First-principles data

Task: estimate the r²SCAN result for N impurity at the Σ5 (310)[001] symmetric tilt grain boundary in face-centered cubic Rh (most stable interstitial site, one solute atom per 0.91 nm²) (remark: this method missed its lab check).
Answer: ΔE<sub>seg</sub> from a bulk Rh interstitial site (negative = attractive) -1.34 eV